DFT results

1. cubic cadmium(II) selenide (F-43m), [110] axis strained by +3%, remaining dimensions unchanged: PBE0 (remark: without LO-TO splitting) maximum zone-center phonon frequency (no LO-TO splitting) 156 cm-1 [expt.: unstrained CdSe (zincblende, F-43m): zone-centre TO phonon = 169 cm⁻¹ (300 K)]
2. LaAu₂Sn₂ (I4/mmm): HSEsol atomic volume 23.7 Å3/atom
3. Mg2ScAg (P4mm), on the lattice of Mg2ScCu: DFT-PBEsol phonon-limited in-plane resistivity ρab at 300 K 11.21 micro-ohm cm, 300 K lattice-scattering resistivity along c 12.55 micro-ohm cm, electron-phonon interaction constant lambda 0.262, electronic mean free path ℓ at 300 K 10.25 nm
4. NaIrS₂ (P6₃/mmc): TPSS electron band mass 0.37 mₑ
5. boron nitride (P-6m2), uniaxial strain ∥ [0001]: +0.5%: DFT (LDA) strain energy -0.028 meV atom⁻¹, uniaxial stress (tension positive) 0.147 GPa
6. CSi₁₁ (P-4m2): PET-OMat-S (machine-learned potential) heat of formation 0.13 eV/atom
7. Ti₆AgAu (Pm-3): r2SCAN-L mean density of states in a window of roughly ±0.4 eV centred on EF 1.193 states/eV per atom, ΔH_mix relative to Ti₃Au (Pm-3n) and Ti₃Ag (Pm-3n) 1.576 meV atom⁻¹
8. MgCd3Se4 (R3m): DFT-r2SCAN calculated minimum direct band gap 1.381 eV